[DFT (r2SCAN)] DyCu2In in Fm-3m: plasma energy = 5.0 eV, root mean square Fermi speed = 0.72 ×10⁶ m/s, coupling weighted logarithmic mean phonon energy = 11 meV, coupling weighted root mean square phonon energy = 13 meV, lambda times mean square phonon energy = 54 meV², phonon energy below which half of lambda lies = 11 meV
[r²SCAN + spin-orbit coupling] Bi2GeTe4 in R-3m (remark: The undoped crystal's own electrons and holes change the coefficient by 10 μV/K or more up to 10¹⁹ per cm³ at 300 K, up to 10²⁰ at 600 K and up to 10²⁰ at 900 K, and the second set's often at heavier doping and lower temperature too. Those values hang on the gap, and on giving electrons and holes the same relaxation time. r2SCAN usually makes a gap too narrow. HSE06 gives these bands a gap of 0.07 eV): undoped Seebeck coefficient (a, 300 K) = -7 μV/K, undoped Seebeck coefficient (a, 600 K) = 40 μV/K, undoped Seebeck coefficient (a, 900 K) = 33 μV/K, undoped Seebeck coefficient (c, 300 K) = 200 μV/K, undoped Seebeck coefficient (c, 600 K) = 302 μV/K, undoped Seebeck coefficient (c, 900 K) = 264 μV/K
[DFT (r2SCAN)] ordered Sr0.25Ca0.75HfO3 in Pm (remark: signs depend on the cell's orientation): Pockels coefficient (r11) = -0.77 pm/V, Pockels coefficient (r62) = 0.48 pm/V, Pockels coefficient (r42) = -0.32 pm/V, Pockels coefficient (r31) = 0.23 pm/V, Pockels coefficient (r53) = 0.22 pm/V, Pockels coefficient (r51) = -0.19 pm/V
[r²SCAN + spin-orbit coupling] C4H7InO5 in Cmcm, p-type transport: Seebeck coefficient at 600 K (doping 1e+18 per cm³) = 747 μV/K, Seebeck coefficient at 600 K (doping 1e+19 per cm³) = 549 μV/K, Seebeck coefficient at 600 K (doping 1e+20 per cm³) = 351 μV/K, Seebeck coefficient at 600 K (doping 1e+21 per cm³) = 158 μV/K
[DFT (r2SCAN)] La3ZnAlS7 in P6_3, at 600 K: frequency below which heat is carried (50%) = 37 cm-1, frequency below which heat is carried (90%) = 101 cm-1
[r²SCAN+rVV10] CsHg2Br5 in P2_1/m: mean on site force constant (Cs) = 20 N/m, mean on site force constant (Hg) = 104 N/m, mean on site force constant (Br) = 60 N/m
[DFT (r2SCAN)] TeO3 in Pnma, at 300 K: frequency below which heat is carried (50%) = 107 cm-1, frequency below which heat is carried (90%) = 171 cm-1
[r²SCAN+rVV10] α-Hg3S2Cl2 in I213: mean on site force constant (Hg) = 110 N/m, mean on site force constant (S) = 145 N/m, mean on site force constant (Cl) = 36 N/m
[PBEsol + spin-orbit coupling] PtAg3 in Pm-3m: highest phonon energy = 24 meV
[DFT (r2SCAN)] Ba2TiSi2O8 in P4bm: electron Frohlich coupling = 10.1, hole Frohlich coupling = 8.12, mean longitudinal polar phonon = 43 meV
[r²SCAN+rVV10] ZnBeTe2 in Pmc21, at 300 K: lattice thermal conductivity (a) = 19 W/(m K), lattice thermal conductivity (b) = 16 W/(m K), lattice thermal conductivity (c) = 15 W/(m K)
[r²SCAN and r²SCAN+rVV10] BeCdSn2As4 in I-42m: highest polar longitudinal frequency = 498 cm-1